Calculated properties

At the DD-r²SCAN level, a Pt_Ti center in rutile TiO2 [P42/mnm] (net magnetization 1 μB (q = -1), 0 μB (q = -2)) (remark: the spin is unsure; depends on the cell's size) shows a mass-weighted displacement ΔQ between the charge states (-1/-2) of 0.77 amu^½ Å and a largest displacement of an atom between the charge states (-1/-2) of 0.03 Å. At the r2SCAN meta-GGA level, a Zn atom (bonded to 4 O; 3.19 Å from the defect) at interstitial H (charge -1; as H on metal; nearest metals Zn at 1.8 Å, In at 2.0 Å, Zn at 2.8 Å, Zn at 3.0 Å and In at 3.0 Å) in amorphous In-Zn oxide (In:Zn = 1:2) (remark: not checked against measurements; a learned potential made the glass; usually not the lowest form at this charge; without the cell's charged background, about 0.2 eV higher per unit of positive charge; with the core hole its sign may differ) shows an initial-state Zn 1s binding-energy shift (relative to its element's mean in the defect-free film) of -0.03 eV and an initial-state Zn 1s binding-energy shift (relative to the same atom without the defect) of -0.01 eV. According to r²SCAN on HSE06 geometries, Re on Ga's site in wurtzite GaN [P63mc] (charge +3, spin 1/2, about Cs symmetry) has a net spin on all the Ga atoms of 0.11 electrons, a net spin on all the N atoms of 0.26 electrons and a net spin on all the Re atoms of 0.63 electrons. According to r²SCAN with half a core hole, an O atom (neighbours Ga at 1.83 Å (which has 4 O), Ga at 1.87 Å (5 O), In at 2.06 Å (6 O)) in amorphous In-Ga-Zn oxide (In:Ga:Zn = 2:3:1) (defect-free, quenched sample 3, 1 eV broadening, energy scale calibrated to ZnO's measured peak) (remark: not checked against measurements; a learned potential made the glass) has a peak cross-section of the O K-edge absorption (1st of 4 peaks) of 1.03 Mb, a peak cross-section of the O K-edge absorption (2nd of 4 peaks) of 1.17 Mb, a peak cross-section of the O K-edge absorption (3rd of 4 peaks) of 0.97 Mb and a peak cross-section of the O K-edge absorption (4th of 4 peaks) of 0.46 Mb. At the binary-encounter-Bethe (BEB) theory on G0W0 levels//ωB97X-D3(BJ) level, gaseous InBr3(thf) (name: tribromo(tetrahydrofuran)indium) (remark: not checked against measurements) shows an electron energy at the peak of the ionization cross section of 70 eV. At the r2SCAN meta-GGA level, interstitial O near the interface of amorphous Al2O3 on amorphous InGaZn4O7 (0.3 Å into the amorphous Al2O3 from interface 2, bonded to 3 Al at charge 0, bonded to 3 Al at charge -2) (remark: one site in one model; the defect moves or rebonds away from this site; not converged with the cell's size; the same calculation in HSE06 missed its lab check) shows an effective correlation energy U (charge -1) of -0.13 eV. According to HSE06 on r²SCAN geometries, an O atom (bonded to 1 Ga and 2 Zn; 2.01 Å from the defect) at interstitial H (charge -1; as a hydroxyl; nearest metals Ga at 2.5 Å, Zn at 2.6 Å, Ga at 2.7 Å, Zn at 2.7 Å and Zn at 2.9 Å) in amorphous Ga-Zn mixed oxide with a molar Ga-to-Zn ratio of 2:1 (remark: such values missed their lab check; a learned potential made the glass; metals trap two of the electrons; includes a lasting rearrangement of the glass) has a quadrupole coupling C_Q of ¹⁷O of 5.23 MHz. According to RPBE, a single Na adatom on bare RuAl(110) (remark: the same calculation in r2SCAN+rVV10 missed its lab check on metal adatoms) has an adsorption energy from the free atom (negative if bound) of -1.860 eV. According to r²SCAN+rVV10//rev-vdW-DF2, the reaction SiH3Cl* → SiH3* + Cl* on Ru/Si-terminated CsCl-type RuSi(110) precovered with 12.3 F per nm² (slab cell with a surface area of 0.97 nm²) (remark: the same calculation in rev-vdW-DF2 missed its lab check on clean surfaces' barriers; the surface itself rearranges; the layer rearranges into a lower form than its reference; the layer has a lower arrangement that the search missed; the barrier may be far too high, as the path may not begin at the reactant's lowest pose; counts from the reactant's rearranged layer; the top may be too high, as its layer is in a higher form than the reactant's; may include a further rebuilding of the surface; only an estimate, as no saddle converged) has a reverse activation barrier from the separately adsorbed products of 1.61 eV. At the PBE0-D3(BJ)/SMD//B3LYP-D4 level, the wet-etch step in which aqueous F⁻ breaks the In-N bond of the InN cluster model In(NH2)2(NH3)-NHIn(NH2)2(NH3) (explicit solvation by 3 further H2O, 1 mol dm⁻³ etchant, mechanism in which the metal first coordinates the new ligand) (remark: this method missed its lab check; the metal has fewer neighbors than in many solids, so may react far more easily than its film; the metal may hold too few waters; ωB97M-V's barriers on metals are below measured ones; forms with a further bridge, which can be much lower, were left out) shows a Gibbs energy barrier at 25 °C (largest rise from the reactants or any minimum reached first) of 52.9 kJ/mol and a log10 of the Eyring rate per bond in s⁻¹ (25 °C, 1 mol/L of etchant) of 3.5. At the r²SCAN+rVV10 level, the reaction Si-H + HCl → Si-Cl + H2 of one molecule with one Si-H bond in hydrogenated amorphous silicon, with 10% H (modelled as H12Si108) (at one 1.49 Å bond picked as typical, with the attacked Si bonded to 2 H and 2 Si, and the leaving H to 1 Si, at the transition state) (remark: a learned potential made the glass) shows an imaginary wavenumber with the rest of the glass held still of 198 cm-1, a distance from the attacked Si to the leaving H of 1.84 Å, a distance from the attacked Si to the molecule's Cl of 3.41 Å, a distance from the molecule's Cl to the transferred H of 1.84 Å and a distance from the leaving H to the transferred H of 0.82 Å. At the r²SCAN+rVV10 with HSE06 band edges + a hydrogenic model with r²SCAN's band mass level, a F_i center in rock-salt PbSe [Fm-3m] (optimal growth conditions for doping, F at -3.23 eV on a chemical-potential scale where the pure element is 0) (remark: a lower state may be missing; not checked against measurements) shows a formation energy with Fermi level at valence band top (charge 0) of 0.92 eV. At the r²SCAN+rVV10 level, the reaction Si-O + H2 → Si-H + H-O of one molecule with one Si-O bond in amorphous SiOₓ with x = 1.75 (modelled as Si40O70) (at one 1.63 Å bond picked for a low product, with the attacked Si bonded to 4 O, and the leaving O to 2 Si at an angle of 139° to the bond, at the transition state) (remark: the glass is a bond-switching model) shows a Bader charge of the attacked Si of 3.21 e, a Bader charge of the leaving O of -1.52 e, a Bader charge of the molecule's attacking H of -0.53 e and a Bader charge of the transferred H of 0.48 e. At the RPBE on r²SCAN geometries level, a Na_Si center in IrSi [Pnma] (element-rich limits at μi = μi(pure element) or where a vacancy formation energy reaches zero, other compounds neglected) (remark: not checked against measurements; may not be converged with the cell's size) shows a solution energy (Ir-rich, Na from bulk Na) of 2.28 eV and a solution energy (Si-rich, Na from bulk Na) of 3.61 eV. At the rev-vdW-DF2 level, the reaction Cu(P(CH3)3)(acac)* → Cu(acac)* + P(CH3)3* on Al-terminated θ-CuAl2(001) precovered with 5.5 CH3 per nm² (1.83 nm² cell, acac: acetylacetonate) (remark: this method missed its lab check on clean surfaces' barriers; the saddle has no imaginary mode on a rigid slab; the surface itself rearranges; the layer rearranges into a higher form than its reference, and a lower one may exist; further bonds break past the saddle) shows an energy of the transition state relative to the gas-phase reactant of -1.36 eV. According to r²SCAN on HSE06 geometries, a nearest-neighbor Sr_Hf–Mg_Hf pair in HfZrO4 [Pc] (polar orthorhombic phase, Hf and Zr in alternate (001) planes, charge -1, spin 1/2, about C1 symmetry, nucleus: Hf with 7 O at 2.05 to 2.27 Å, 4.56 Å from the atom with the most spin) (remark: this charge is never the stable one; the isotropic part lacks core polarization) has an isotropic ¹⁷⁷Hf hyperfine coupling a of 1.08 MHz and an axial ¹⁷⁷Hf hyperfine coupling b (A∥ = a + 2b) of 0.32 MHz.